Simulation summary

compound; symmetry; theory; remark; total magnetic moment per atom [μB/atom]
CsNb2S4; Pnnm, orthorhombic; r2SCAN+rVV10; -; 0.00
rock-salt ScSb; Fm-3m; r²SCAN; -; 0.00
Ti2Ge; P63/mmc, hexagonal; r2SCAN+rVV10; -; 0.00
chalcopyrite ZnSnP2; I-42d; HSEsol; -; 0.00
AgCdGaS3; Cm; r²SCAN; -; 0.00
Bi2Ge3O9; P63/m; r2SCAN+rVV10; -; 0.00
Cs2(O2)Br; C2/m, monoclinic; rev-vdW-DF2; the magnetic order is undecided; 0.20
TiAlGe; I41/amd, tetragonal; r²SCAN; -; 0.00
NaSrZrSbO6; F-43m, cubic; r2SCAN+rVV10; -; 0.00
Zn2GeSe4; I-42m, tetragonal; r²SCAN; -; 0.00
Rb2VF5; P4/mmm, tetragonal; r²SCAN; -; 0.00
YHf2N3; I4/mmm, tetragonal; r²SCAN; -; 0.00
Y3GaO; Pnma, orthorhombic; r²SCAN; -; 0.39
K3Cu(CN)4; R3c; r2SCAN+rVV10; -; 0.00
BaAg3Al5; Cmcm, orthorhombic; revTPSS; -; 0.00
wurtzite MgTe; P63mc; r²SCAN; -; 0.00
SrBON; R-3c; r²SCAN; -; 0.00
Pb3SnO8; P3221, trigonal; r²SCAN; -; 0.00
Fe9Co2; C2/m, monoclinic; r²SCAN; -; 2.50
MgHgCd2Se4; I-42m; r2SCAN+rVV10; -; 0.00
Nb3SiC; Cmcm, orthorhombic; r²SCAN; -; 0.00
Mg2PtO4; Imma; r²SCAN; -; 0.00
BaFe2As2; I4/mmm, tetragonal; r²SCAN; -; 0.00
A-type Y2O3; P-3m1; r²SCAN; -; 0.00